Calculated properties

A sheet of rhombohedral BiSbTe3 (space group R3m) (2 ML) was studied in r2SCAN+rVV10 (remark: doubtful), where its ionization potential equals 4.98 eV.
monoclinic AlInPSb (space group Cm) was studied in DFT-PBE, where its K_0 equals 54 GPa.
monoclinic SnSi5Ge6 (space group Pm) was studied in DFT-PBEsol, where its K_0 equals 75 GPa.
Within DFT-PBEsol, the monoclinic GaAlAs2(010) surface (space group Cm) (10.0 Å thin film) is found to have a surface energy σ of 0.67 J/m².
Within DFT-PBEsol, an oxygen atom occupying a nitrogen lattice site (ON) (site 2 of 3) in rhombohedral HfTi4N5 (space group R-3m) (doped with 20% oxygen) is found to have an electronic density of states near the Fermi level (within about 0.4 eV) of 0.422 states/eV per atom.
tetragonal HfZr3O8 (space group I-42m) was studied in DFT-PBE, where its ρ equals 7.001 g/cc, its mean NN distance equals 2.072 Å, its unit-cell parameter a equals 5.111 Å, its c-axis lattice parameter equals 10.54 Å and its mean Zr–neighbor distance (4 nearest neighbors) equals 2.080 Å.
Within DFT-PBEsol, the trigonal HfOTe(11-20) surface (space group P3m1) (3.5 Å thin film) is found to have an E_vac − E_CBM of 3.86 eV.
monoclinic Sc4O3SeS2 (space group C2) was studied in hybrid DFT (HSE06), where its calculated energy gap equals 2.10 eV.
Within BLYP, monoclinic NaLiTaNbO6 (space group C2) is found to have an atomic volume of 13.8 A^3/atom.
A neutral vacant sulfur site (VS) (site 2 of 2) in triclinic Pt5S2Se8 (space group P1) (calculated in a cell of 30 atoms) was studied in GFN1-xTB (tight binding), where its electronic density of states near the Fermi level (within about 0.4 eV) equals 0.365 states/eV per atom.
The (100) surface of In4GaP2As3 (space group Imm2) (6.4 Å film) was studied in DFT-PBE, where its mean NN distance equals 2.573 Å, its slab thickness between the outermost nuclei equals 4.885 Å and its min. internuclear distance equals 2.492 Å.
A neutral Ge vacancy in PbGeO3 (space group R3c) (30-atom cell, from the pure elements) was studied in DFT-PBE (remark: doubtful), where its formation enthalpy equals 4.68 eV.
Within DFT (r2SCAN), a neutral vacant gallium site (VGa) (site 1 of 4) in trigonal InGa4AlSb6 (space group P3m1) (36-atom cell, μ_i = μ_i(pure element)) (remark: doubtful) is found to have a formation enthalpy of 2.42 eV.
A (110) film of indium arsenide (InAs) (about 13 Å thick, with antimony in place of the outermost arsenic) was studied in DFT-PBE, where its E_vac − E_CBM equals 4.09 eV.
Within DFT (LDA), the cubic MoRuSi(110) surface (space group F-43m) (8.1 Å thin film) (remark: doubtful: it includes the strain energy of another functional's geometry) is found to have a surface energy σ of 2.88 J/m².
Within PBE+D3, a sheet of tetragonal LaOBiS2 (2 ML) is found to have an E_vac − E_CBM of 4.62 eV.
the rhombohedral ZrTaB2(10-10) surface (space group R-3m) (4.8 Å thin film) was studied in DFT-PBE, where its work function φ equals 4.43 eV.
monoclinic Ga2AlInAsSb3 (space group Cm) was studied in DFT-PBEsol, where its ρ equals 5.250 g/cc, its mean NN distance equals 2.581 Å, its unit-cell parameter a equals 14.36 Å, its b equals 4.313 Å, its c-axis lattice parameter equals 7.483 Å and its angle β between the conventional lattice vectors a and c equals 100.1 °.
the anatase titanium dioxide(110) surface (space group I41/amd) (4.0 Å thin film) was studied in DFT-PBE, where its surface energy σ equals 1.43 J/m². Experimentally, TiO2 (anatase, I41/amd) has a mean surface energy of 0.74 J/m² (anhydrous surface).
Within DFT (r2SCAN), monoclinic Mg2Hf2ZrTiO10 (space group Cm) (remark: doubtful) is found to have a direction-averaged hole mass m_h (harmonic mean) of 1.121 m0.
Within rev-vdW-DF2, a neutral Mo-on-Ta antisite (next to 2 Mo and 6 Ta) in TaMo (space group R-3m) (32-atom cell) is found to have an electronic density of states near the Fermi level (within about 0.4 eV) of 0.709 states/eV per atom.
A sheet of Pt4Se3STe4 was studied in HSE06@PBE, where its calculated energy gap equals 1.41 eV.
Within DFT (LDA), the orthorhombic Sc2InN3(001) surface (space group Immm) (19.2 Å thin film) is found to have an ionization potential of 4.09 eV.
Within r2SCAN+rVV10, the tetragonal RhNiAl2(110) surface (space group P4/mmm) (8.3 Å thin film) is found to have a work function φ of 4.90 eV.